| compound | case | method | remark | quadrupole coupling C_Q of ¹⁷O [MHz] |
|---|---|---|---|---|
| amorphous indium gallium zinc oxide with an atomic ratio of In:Ga:Zn = 3:2:1 | O atom (bonded to 2 In and 1 Ga at 1.86 to 2.12 Å), defect-free, quenched sample 3 | HSE06 on r²SCAN geometries | such values missed their lab check; a learned potential made the glass | 6.31 |